crystal & system & method & remark & XPS binding energy of O 1s with respect to the Fermi level, calibrated to a single experimental line [eV] \\
\hline
metal-insulator-metal stack (amorphous HfO$_{2}$, TiN(001) electrodes) & O atom (bonded to 4 Hf at 2.16 to 2.37 Å; 4.4 Å into the amorphous HfO2 from the electrode's outer plane) in a stack & LAK ΔSCF on r2SCAN geometries & atoms' shifts narrowly missed their lab check; one small model of the interface; the stack has a lower, rebuilt form; the oxide's binding energies are probably too high & 531.82 \\